## (SeCl₃)(SO₃Cl) [No. 147]
r²SCAN+D4 results
volumetric mass density: 2.49 g cm⁻³
energy relative to competing phases: 44 meV/atom

## AgMn(SeO3)2 [P-1]
r²SCAN results
volumetric mass density: 5.21 g cm⁻³
energy relative to competing phases: 108 meV/atom
cohesive energy per atom: 3.79 eV/atom

## CaMgAu [No. 62]
PBE results
volumetric mass density: 6.02 g cm⁻³
energy relative to competing phases: -78 meV/atom
cohesive energy per atom: 2.82 eV/atom
N(E_F): 0.51 per eV per atom

## Fe₆Ge₅ [No. 12]
r²SCAN results
volumetric mass density: 8.00 g cm⁻³
energy relative to competing phases: 103 meV/atom
cohesive energy per atom: 4.26 eV/atom
N(E_F): 0.42 per eV per atom